Calculated properties

* Li$_{2}$Pd in #191: r2SCAN 4d orbital population per Pd atom (occupied states) 9.6, occupied Pd 4d band centre relative to E$_{F}$ -2.66 eV
* Fe$_{2}$Ni$_{3}$Rh$_{4}$ in #12: r2SCAN 3d orbital population per Fe atom (occupied states) 6.5, occupied Fe 3d band centre relative to E$_{F}$ -3.40 eV, 3d orbital population per Ni atom (occupied states) 8.7, occupied Ni 3d band centre relative to E$_{F}$ -2.13 eV, 4d orbital population per Rh atom (occupied states) 8.3, occupied Rh 4d band centre relative to E$_{F}$ -2.90 eV
* Ta$_{2}$CrRh in #123: r2SCAN 5d orbital population per Ta atom (occupied states) 3.8, occupied Ta 5d band centre relative to E$_{F}$ -3.00 eV, 3d orbital population per Cr atom (occupied states) 5.3, occupied Cr 3d band centre relative to E$_{F}$ -1.91 eV, 4d orbital population per Rh atom (occupied states) 8.2, occupied Rh 4d band centre relative to E$_{F}$ -3.75 eV
* InNb6Te8 in P-6: r2SCAN 5s orbital population per In atom (occupied states) 1.8, occupied In 5s band centre relative to E$_{F}$ -4.58 eV, 5p orbital population per In atom (occupied states) 1.3, 4d orbital population per Nb atom (occupied states) 4.4, occupied Nb 4d band centre relative to E$_{F}$ -2.29 eV, 5s orbital population per Te atom (occupied states) 1.7
* GaRhF6 in R-3: r2SCAN 4s orbital population per Ga atom (occupied states) 0.4, band center ε_4s − E$_{VBM}$ of occupied Ga states -7.90 eV, 4p orbital population per Ga atom (occupied states) 0.5, band center ε_4p − E$_{VBM}$ of occupied Ga states -5.84 eV, 4d orbital population per Rh atom (occupied states) 7.0, band center ε_4d − E$_{VBM}$ of occupied Rh states -1.70 eV
* Cs$_{3}$Li$_{2}$NpBr$_{9}$ in #164: r2SCAN+U 5p orbital population per Cs atom (occupied states) 6.0, band center ε_5p − E$_{VBM}$ of occupied Cs states -6.87 eV, 6d orbital population per Np atom (occupied states) 2.3, 5f orbital population per Np atom (occupied states) 3.8, band center ε_5f − E$_{VBM}$ of occupied Np states -1.43 eV, 4p orbital population per Br atom (occupied states) 5.5
* PaNbVO$_{6}$ in #163: r2SCAN+U 3d orbital population per V atom (occupied states) 3.3, band center ε_3d − E$_{VBM}$ of occupied V states -1.28 eV, 2p orbital population per O atom (occupied states) 4.8, band center ε_2p − E$_{VBM}$ of occupied O states -4.34 eV
* Zn2SnSiP4 in I-4: r2SCAN 3p orbital population per P atom (occupied states) 4.1, band center ε_3p − E$_{VBM}$ of occupied P states -3.00 eV
* La3Ni2RhSn3 in P-62m: r2SCAN 5d orbital population per La atom (occupied states) 2.3, occupied La 5d band centre relative to E$_{F}$ -2.20 eV, 4f orbital population per La atom (occupied states) 0.2, occupied La 4f band centre relative to E$_{F}$ -1.38 eV, 3d orbital population per Ni atom (occupied states) 8.9, occupied Ni 3d band centre relative to E$_{F}$ -1.61 eV
* CeCr$_{4}$Al$_{8}$ in #139: r2SCAN 3p orbital population per Al atom (occupied states) 2.2, occupied Al 3p band centre relative to E$_{F}$ -3.55 eV
* Ba$_{3}$La$_{7}$Cr$_{7}$Ti$_{3}$O$_{30}$ in #1: r2SCAN+U 3d orbital population per Cr atom (occupied states) 4.1, band center ε_3d − E$_{VBM}$ of occupied Cr states -2.28 eV, 3d orbital population per Ti atom (occupied states) 1.9, band center ε_3d − E$_{VBM}$ of occupied Ti states -4.11 eV, 2p orbital population per O atom (occupied states) 5.0, band center ε_2p − E$_{VBM}$ of occupied O states -3.07 eV
* La$_{12}$Ru$_{6}$In in #204: r2SCAN 5s orbital population per In atom (occupied states) 1.4, occupied In 5s band centre relative to E$_{F}$ -5.23 eV, 5p orbital population per In atom (occupied states) 2.1, occupied In 5p band centre relative to E$_{F}$ -1.29 eV
* Mn$_{2}$NiN in #194: r2SCAN 3d orbital population per Mn atom (occupied states) 5.5, occupied Mn 3d band centre relative to E$_{F}$ -3.21 eV, 3d orbital population per Ni atom (occupied states) 8.8, occupied Ni 3d band centre relative to E$_{F}$ -1.84 eV, 2p orbital population per N atom (occupied states) 4.4, occupied N 2p band centre relative to E$_{F}$ -5.62 eV
* CsYbCl$_{3}$ in #221: r2SCAN+rVV10 3p orbital population per Cl atom (occupied states) 5.5, band center ε_3p − E$_{VBM}$ of occupied Cl states -6.06 eV
* C$_{13}$H$_{8}$N$_{2}$O$_{5}$ in #43: r2SCAN+rVV10 2p orbital population per C atom (occupied states) 2.8, band center ε_2p − E$_{VBM}$ of occupied C states -4.34 eV, 1s orbital population per H atom (occupied states) 0.7, band center ε_1s − E$_{VBM}$ of occupied H states -5.27 eV, 2p orbital population per O atom (occupied states) 4.4, band center ε_2p − E$_{VBM}$ of occupied O states -3.02 eV
* Mg$_{2}$Co$_{3}$Sn in #166: r2SCAN 3d orbital population per Co atom (occupied states) 7.9, occupied Co 3d band centre relative to E$_{F}$ -2.53 eV, 5s orbital population per Sn atom (occupied states) 1.5, occupied Sn 5s band centre relative to E$_{F}$ -8.81 eV, 5p orbital population per Sn atom (occupied states) 3.6, occupied Sn 5p band centre relative to E$_{F}$ -4.12 eV
* Sc$_{2}$AuZn$_{3}$ in #25: r2SCAN 3d orbital population per Sc atom (occupied states) 2.1, occupied Sc 3d band centre relative to E$_{F}$ -1.89 eV, 5d orbital population per Au atom (occupied states) 9.6, occupied Au 5d band centre relative to E$_{F}$ -5.16 eV, 3d orbital population per Zn atom (occupied states) 9.9, occupied Zn 3d band centre relative to E$_{F}$ -7.38 eV
* NaNi$_{2}$CoO$_{6}$ in #12: r2SCAN+U 3d orbital population per Ni atom (occupied states) 8.0, band center ε_3d − E$_{VBM}$ of occupied Ni states -3.60 eV, 3d orbital population per Co atom (occupied states) 7.1, band center ε_3d − E$_{VBM}$ of occupied Co states -1.65 eV, 2p orbital population per O atom (occupied states) 4.9, band center ε_2p − E$_{VBM}$ of occupied O states -2.98 eV
* CaLa2CoO6 in P21/c: r2SCAN+U 5d orbital population per La atom (occupied states) 1.1, band center ε_5d − E$_{VBM}$ of occupied La states -2.27 eV, 4f orbital population per La atom (occupied states) 0.2, band center ε_4f − E$_{VBM}$ of occupied La states -1.42 eV, 3d orbital population per Co atom (occupied states) 6.9, band center ε_3d − E$_{VBM}$ of occupied Co states -3.37 eV
* La$_{3}$N$_{2}$Br$_{3}$ in #63: r2SCAN+rVV10 5d orbital population per La atom (occupied states) 1.6, band center ε_5d − E$_{VBM}$ of occupied La states -2.30 eV, 4f orbital population per La atom (occupied states) 0.2, band center ε_4f − E$_{VBM}$ of occupied La states -1.14 eV, 2p orbital population per N atom (occupied states) 3.9, band center ε_2p − E$_{VBM}$ of occupied N states -0.94 eV
* Ca$_{2}$Ni$_{4}$GaGe$_{3}$ in #115: r2SCAN 4s orbital population per Ge atom (occupied states) 1.5, occupied Ge 4s band centre relative to E$_{F}$ -9.01 eV, 4p orbital population per Ge atom (occupied states) 3.3, occupied Ge 4p band centre relative to E$_{F}$ -3.26 eV
* Fr$_{2}$Rb$_{3}$H$_{5}$ in #12: r2SCAN+rVV10 4p orbital population per Rb atom (occupied states) 6.0, band center ε_4p − E$_{VBM}$ of occupied Rb states -10.71 eV, 1s orbital population per H atom (occupied states) 1.6, band center ε_1s − E$_{VBM}$ of occupied H states -0.56 eV
* KNOF$_{2}$ in #62: r2SCAN 2p orbital population per F atom (occupied states) 5.6, band center ε_2p − E$_{VBM}$ of occupied F states -0.69 eV
* Sr$_{2}$RhCuAl$_{4}$ in #38: r2SCAN 4d orbital population per Rh atom (occupied states) 8.7, occupied Rh 4d band centre relative to E$_{F}$ -2.69 eV, 3d orbital population per Cu atom (occupied states) 9.7, occupied Cu 3d band centre relative to E$_{F}$ -3.67 eV, 3p orbital population per Al atom (occupied states) 2.5, occupied Al 3p band centre relative to E$_{F}$ -2.63 eV